DFT results

DFT (PBEsol) predicts that ZrSe2 [Fm-3m, cubic] has a lowest optical-branch frequency at the BZ center (negative for an imaginary mode) of 130.5 cm⁻¹.
PBE+D3(BJ) gives BiNbTe4 [P-6m2, hexagonal] a heat of formation of -0.15 eV per atom.
DFT (PBE) gives Ba2SrTi3O9 [P-3m1] (-1% uniaxial strain along [11-20]) a cell parameter a of 5.661 Å, a lattice parameter c of 6.944 Å, a calculated density of 5.636 g cm⁻³, a ⟨dNN⟩ of 2.157 Å, a shortest bond length from O to its first coordination sphere of 1.987 Å and a distance from O to its farthest first-shell neighbor of 2.014 Å.
DFT (PBE) predicts that TaNb2C3 [Immm, orthorhombic] (+1% isotropic strain within the (001) plane) has a DOS near EF (about ±0.2 eV) of 0.331 states/eV per atom.
DFT (PBEsol) predicts that CoPt2Ni9 [P4/mmm, tetragonal] (remark: doubtful: it includes the strain energy of another functional's geometry) has a heat of formation of -0.01 eV per atom.
DFT (PBEsol) predicts that ZnMn3O7 [R-3, rhombohedral] (+1% isotropic strain within the (0001) plane) (remark: doubtful) has an electron band mass of 4.70 m_e.
DFT (r2SCAN) predicts that SnGe3S4 [C2/m] (-3% biaxial strain in the (001) plane) has a distance from Ge to its farthest first-shell neighbor of 3.107 Å and a lattice strain Δd/d0 of the (001) planes of 2.394 %.
DFT (PBE) predicts that CsK2ScV2O8 [P-3m1] (-1% uniaxial strain along [11-20]) has a cell parameter a of 5.865 Å, a lattice parameter c of 7.873 Å, a calculated density of 3.463 g cm⁻³, a ⟨dNN⟩ of 2.000 Å, a shortest bond length from Cs to its first coordination sphere of 3.208 Å and a distance from Cs to its farthest first-shell neighbor of 3.435 Å.